sodium lanthanum oxide (space group R-3m, rhombohedral), point defect Zn_Na, 1 in 7; GGA-PBEsol; max. atomic spin moment ms: 0.230 Bohr magnetons
zirconium(IV) nitride (space group I-43d, cubic), neutral point defect Vac_Zr, 28-atom cell; r²SCAN (remark: doubtful); max. atomic spin moment ms: 0.459 Bohr magnetons
Cd2SSe (space group P3m1, trigonal), point defect Bi_Se, 1 in 9; GGA-PBE; max. atomic spin moment ms: 0.549 Bohr magnetons
HfWTi2O8 (space group Cmm2, orthorhombic); HSE; max. atomic spin moment ms: 0.500 Bohr magnetons
CrMn2O6, 2D sheet; HSE; max. atomic spin moment ms: 3.096 Bohr magnetons
lithium cuprate(010) slab (space group Immm, orthorhombic), 3.7 Å film; r²SCAN; max. atomic spin moment ms: 0.608 Bohr magnetons
Sr2CoReO6 (space group I4/m, tetragonal); revTPSS; max. atomic spin moment ms: 2.354 Bohr magnetons
InAl5N6 (space group Cm), neutral Al vacancy (site 2 of 5), 24-atom cell; GGA-PBEsol; max. atomic spin moment ms: 0.449 Bohr magnetons
vanadium dioxide (space group Pnma, orthorhombic); WC; max. atomic spin moment ms: 0.757 Bohr magnetons
Lu2TaNbO8 (space group P2), neutral Ta-on-Lu antisite (site 1 of 2), 24-atom cell; GGA-PBE (remark: doubtful); max. atomic spin moment ms: 0.257 Bohr magnetons
Sc2MnGeTe5 (space group P3m1, trigonal); rev-vdW-DF2; max. atomic spin moment ms: 4.149 Bohr magnetons
MoTiS3Te (space group P3m1, trigonal); r²SCAN+rVV10; max. atomic spin moment ms: 0.488 Bohr magnetons
NiGa2S4 (space group P-3m1), sheet, 1 layer; r²SCAN (remark: not the ground state); max. atomic spin moment ms: 1.386 Bohr magnetons
Cr2Br3Cl3, 2D sheet; HSEsol; max. atomic spin moment ms: 2.986 Bohr magnetons
TiSiC2 (space group R3m), neutral Ti vacancy, 28-atom cell; GGA-PBEsol; max. atomic spin moment ms: 0.651 Bohr magnetons
Mn2CoO3(001) slab (space group Immm, orthorhombic), 4.5 Å film; GGA-PBEsol; max. atomic spin moment ms: 3.835 Bohr magnetons